{"formula": "bare Mo(110)", "case": "surface Mo atom (bonded to 10 Mo, and to C and S of the adsorbate; 0.2 Å above the adsorbate-free surface's top heavy atom) beside reacted thiophene (rearranged), coverage 0.89 per nm²", "xc": "PBEsol ΔSCF on r²SCAN+rVV10 geometries", "remark": "its lab check passed, but had no case like this; other products may be lower", "core-level Mo 3d5/2 binding energy (from the Fermi level, calibrated to one measured line) [eV]": 227.77, "core-level Mo 3d5/2 binding-energy shift (relative to the substrate's own line) [eV]": -0.13}